Simulation summary

| compound | space group | case | theory | remark | result | measured |
|---|---|---|---|---|---|---|
| MoTiSTe3 | P3m1 | - | DFT (PBE) | doubtful: it includes the strain energy of another functional's geometry | E_f -0.57 eV/atom | - |
| hexagonal Ni₇Al₂Ge₂ | P6̄m2, hexagonal | - | MACE-MPA-0 (machine-learned potential) | - | volume per atom 12.5 Å3/atom | - |
| MnCoNi6 | P4/mmm | - | MACE-MPA-0 (machine-learned potential) | - | volume per atom 11.2 Å3/atom | - |
| TaNbW2Se8 | P-6m2 | -1.5% uniaxial strain along [11-20], other dimensions held | r2SCAN+D3(BJ) | - | density of electronic states g(E) within roughly 0.4 eV on either side of the Fermi level 0.352 states/eV per atom; E_strain 2.936 meV/atom; σ_uniaxial (tensile > 0) -2.853 GPa | - |
| Pb3ZrTi2O9 | Cmm2 | - | DFT (PBE) | without LO-TO splitting | highest Γ-point phonon frequency 751 cm^-1 | - |
| CrF2 | P21/c | +2.4% biaxial strain in the (100) plane | LDA (VWN)+U | - | largest single-site spin moment (m_max) 3.366 Bohr magnetons | unstrained CrF2 (distorted rutile, P21/c): ordered moment = 4 μB (for Cr) |
| monoclinic NbPtS₂Se₂ | P2/m, monoclinic | - | DFT (PBE) | doubtful: it includes the strain energy of another functional's geometry | E_f -0.54 eV/atom | - |
| In3GaN4 | P3m1 | - | SevenNet-l3i5 (machine-learned potential) | - | E_f -0.04 eV/atom | - |